Simulation summary

* transition state for the insertion reaction BBr3 + SiF2 → BBr2SiBrF2 in the gas phase, on the singlet surface: ωB97X-D3(BJ) B···Br separation in the bond undergoing cleavage 1.94 Å, B–Br Mayer BO (bond being broken) 1.22, forming B–Si bond length 2.68 Å, forming-bond B-Si Mayer BO 0.31, forming Si–Br bond length 3.02 Å, forming-bond Si-Br Mayer BO 0.18
* the transition state of the gas-phase protolysis BBr(NH2)2 + NH3 → B(NH2)3 + HBr, singlet path: ωB97X-D3(BJ) B···Br separation in the bond undergoing cleavage 2.63 Å, B–Br Mayer BO (bond being broken) 0.57, H···N separation in the bond undergoing cleavage 1.04 Å, H–N Mayer BO (bond being broken) 0.86, forming B–N bond length 1.59 Å, forming-bond B-N Mayer BO 0.89
* gas-phase ligand-exchange TS for BBr3 + SiH2I2 → BBr2I + SiH2BrI, on the singlet surface: ωB97X-D3(BJ) B···Br separation in the bond undergoing cleavage 2.11 Å, B–Br Mayer BO (bond being broken) 0.83, Si···I separation in the bond undergoing cleavage 2.74 Å, Si–I Mayer BO (bond being broken) 0.64, forming B–I bond length 2.25 Å, forming-bond B-I Mayer BO 0.93